Calculated properties

Compound & Space group & System & Method & ⁶⁹Ga quadrupole coupling constant [MHz] & Site spin magnetisation (Voronoi-cell integration) [electrons] \\
\hline
GaN & - & beryllium–magnesium complex (BeGa–MgGa), charge -1, spin 1/2, about C1 symmetry, nucleus: Ga with 4 N at 1.94 to 1.96 Å, 3.43 Å from the atom with the most spin & DD-PBE0 on HSE06 geometries & -8.59 & -0.002 \\
β-Ga$_{2}$O$_{3}$ & C2/m & calcium–indium complex (CaGa–InGa), charge +1, spin 1, on the Ga site with 6 O at a mean 2.00 Å and the Ga site with 6 O at a mean 2.00 Å, about C1 symmetry, nucleus: Ga with 4 O at 1.80 to 1.91 Å, 1.91 Å from the atom with the most spin & PBEsol on HSE06 geometries & 26.7 & -0.003 \\
monoclinic InGaZnO$_{4}$ & P2/m & lithium–zinc complex (LiZn–ZnGa), Ga and Zn ordered in rows, charge -1, spin 1/2, about C1 symmetry, nucleus: Ga with 4 O at 1.83 to 1.88 Å, 2.65 Å from the atom with the most spin & PBEsol on HSE06 geometries & 11.4 & -0.002 \\